Computed values

[rVV10] SbSeBr (P3m1): bulk modulus = 28 GPa
[r2SCAN+rVV10] Mn2Rh6B(111) surface (Fm-3m), thickness t = 13.4 Å (remark: doubtful: it includes the strain energy of another functional's geometry): surface energy = 2.41 J/m²
[PBEsol] Sr2Cu3O5 (Cmmm), Ca substituting for Sr, 1 in 8: density of states within about 0.4 eV of the Fermi level = 0.265 states/eV per atom
[HSE06] Mg2SiO4 (Cmc21), Cr substituting for Si, 1 in 6: calculated widest gap near the Fermi level = 2.716 eV, calculated gap between filled and empty levels = 2.716 eV, net spin moment of the cell = 2 μB [measured: undoped Mg2SiO4 (forsterite, Pnma): band gap 8.8 eV (298 K, approximate value)]
[r2SCAN] L12 MnNi3(311) surface (Pm-3m), thickness t = 5.3 Å: density of states within about 0.2 eV of the Fermi level = 0.678 states/eV per atom, spin polarisation near the Fermi level = -55.09 %, largest spin moment on one atom = 4.088 μB
[r2SCAN] rhombohedral KNbO3 (R3m), substitutional Zn impurity at the Nb site (Zn_Nb), 1 in every 7 substituted: substitution energy = 10.95 eV
[r2SCAN+rVV10] Ba2Cu3O5 (C2/m), substitutional Li impurity at the Cu site (Li_Cu) (4-fold site), 1 in every 15 substituted (remark: doubtful: it includes the strain energy of another functional's geometry): substitution energy = -1.18 eV
[r2SCAN+D3(BJ)] In3Se4 (R-3m), substitutional Sr impurity at the In site (Sr_In) (3-fold site), 1 in every 12 substituted (remark: doubtful): substitution energy = -2.47 eV
[SCAN+rVV10] ordered AgAl0.5Ga0.5Te2 (Pc) (remark: doubtful: it includes the strain energy of another functional's geometry): energy of mixing from AgAlTe2 and AgGaTe2 in the Pmn21 structure = -0.139 meV/atom
[BEEF-vdW] La4Pt3Au (Pmm2), neutral Pt-on-La antisite (next to 7 Pt), 32-atom cell: density of states within about 0.4 eV of the Fermi level = 0.736 states/eV per atom
[r2SCAN] LiAlP2S6, substitutional Te impurity at the P site (Te_P) in a sheet, 1 in every 8 substituted: net spin moment of the cell = 1 μB, largest spin moment on one atom = 0.281 μB
[HISS] ZrSnS4 (P2_1/m): calculated smallest direct gap = 2.669 eV, hole mass (harmonic mean over directions) = 0.964 m_e
[PBEsol] Zr2AuB2 (Cmmm), (110) surface, 6.1 Å film: work function = 3.31 eV
[PBEsol] Co10InRh3Ni2 (Pm): density of states within about 0.4 eV of the Fermi level = 1.212 states/eV per atom, spin polarisation near the Fermi level = -44.43 %, largest spin moment on one atom = 1.827 μB, energy of mixing from Co5In2Ni and Co5Rh2Ni in the R3m structure = -47.96 meV/atom
[r2SCAN] Y3Co2 (P-3m1), (0001) surface, 11.6 Å film: surface energy = 0.77 J/m²
[HSE06] ordered LaZn2In0.5Ga1.5 (P-4m2), neutral Zn vacancy (V_Zn) (site 1 of 3), 30 atoms per supercell: density of states within about 0.4 eV of the Fermi level = 0.283 states/eV per atom
[r2SCAN] BaPd3Ga4 (P4/mmm), substitutional Zn impurity at the Ga site (Zn_Ga), 1 in every 16 substituted: density of states within about 0.4 eV of the Fermi level = 0.420 states/eV per atom
[PBEsol] UHg2(11-20) surface (P6/mmm), thickness t = 7.6 Å: calculated band gap = 0.00 eV
[r2SCAN] CaOCl, neutral Cl vacancy (V_Cl) in a sheet, 24 atoms per supercell: calculated widest gap near the Fermi level = 1.739 eV, calculated gap between filled and empty levels = 1.739 eV
[PBEsol] ordered Ta0.5Nb1.5O5 (P1), neutral antisite Ta on the Nb sublattice (Ta_Nb) (site 3 of 3), 28 atoms per supercell (remark: doubtful: it relaxed to a cell whose proportions differ from the given one's by over 8%): calculated widest gap near the Fermi level = 2.197 eV, calculated gap between filled and empty levels = 2.197 eV
[r2SCAN] Mn3FeSi4 (R3): density of states within about 0.4 eV of the Fermi level = 0.415 states/eV per atom, spin polarisation near the Fermi level = -43.95 %, largest spin moment on one atom = 2.177 μB
[GAM] AuIn2 (I4/mcm): density of states within about 0.4 eV of the Fermi level = 0.394 states/eV per atom
[LDA] Ag3Al (R-3m): density of states within about 0.2 eV of the Fermi level = 0.299 states/eV per atom
[r2SCAN] Y8Ni (P-62m), neutral Y interstitial, 27-atom cell: largest shift of a host atom = 1.165 Å
[TPSS] TiMo3Se2Te6 (P3m1): density of states within about 0.4 eV of the Fermi level = 0.331 states/eV per atom
[r2SCAN] TiNi5(010) surface (Cmmm), thickness t = 21.1 Å: density of states within about 0.2 eV of the Fermi level = 1.029 states/eV per atom
[r2SCAN] Fe2P-type Co2P, substitutional Zn impurity at the Co site (Zn_Co) (4-fold site), 1 in every 18 substituted (remark: doubtful): density of states within about 0.4 eV of the Fermi level = 0.584 states/eV per atom, spin polarisation near the Fermi level = -46.69 %, net spin moment of the cell = 7.202 μB, largest spin moment on one atom = 1.451 μB
[r2SCAN] Ba2LaTaO6 (R-3), substitutional Y impurity at the Ba site (Y_Ba), 1 in every 8 substituted: lattice constant a = 6.136 Å, lattice constant c = 14.69 Å, mean distance from the doped site to its 3 nearest neighbours = 2.365 Å, change in volume per atom = -1.409 %
[PET-OMAD-S+D3(BJ) (machine-learned potential)] Al2SnBr6 (R3): shear modulus (Hill average) = 4.04 GPa, Young's modulus (Hill average) = 10.99 GPa, elastic constant C11 = 27.57 GPa, elastic constant C12 = 8.02 GPa, elastic constant C13 = 5.66 GPa, elastic constant C33 = 24.50 GPa
[HSE06] NiWP2 (P63/mmc), (10-10) surface, 11.5 Å film: work function = 5.04 eV
[r2SCAN] Ir2Co2NiAl5, (110) slab, ~8 Å slab cut parallel to {101} of the tetragonal parent structure, with Pt occupying the outermost Al sites (remark: doubtful): work function = 4.69 eV
[BEEF-vdW] La2FeGa10 (Fmmm), substitutional Zn impurity at the Ga site (Zn_Ga) (site 2 of 4), 1 in every 20 substituted (remark: not the ground state): density of states within about 0.4 eV of the Fermi level = 0.440 states/eV per atom, spin polarisation near the Fermi level = -35.90 %, net spin moment of the cell = 2.44 μB, largest spin moment on one atom = 1.333 μB